Simulation summary

Within PBEsol, orthorhombic CdIr₂Y₂ (Immm, No. 71) (remark: without LO-TO splitting) is found to have a top zone-centre optical mode of 195 cm-1.

trigonal In₆P₃AsSb₂ (P3m1, No. 156) (-1.5% axial strain along [11̄00] at fixed cross-section) was studied in SG4 (remark: without LO-TO splitting), where its top zone-centre optical mode equals 317 cm-1.

monoclinic Hg₄Se₃Te (Cm, No. 8) was studied in Stillinger-Weber (force field) (remark: without LO-TO splitting), where its top zone-centre optical mode equals 211 cm-1.

Within SevenNet-l3i5+D3(BJ) (machine-learned potential), tetragonal PbCl₄ (I4̄2m, No. 121) (remark: without LO-TO splitting) is found to have a top zone-centre optical mode of 331 cm-1.